Simulation summary

Y4SiSe3 (space group I4/mmm), neutral Si-on-Se antisite (site 2 of 2), 32-atom cell by AM05 -> density of states within about 0.4 eV of the Fermi level 0.302 states/eV per atom
hexagonal Ti3InN2 (space group P6_3/mmc, No. 194) by DFT-PBEsol -> density of states within about 0.4 eV of the Fermi level 0.514 states/eV per atom
AuAl (space group Pnma) by DFT-r2SCAN -> density of states within about 0.4 eV of the Fermi level 0.236 states/eV per atom
In5AlN2As4 (space group P3m1) by DFT-r2SCAN -> density of states within about 0.4 eV of the Fermi level 0.077 states/eV per atom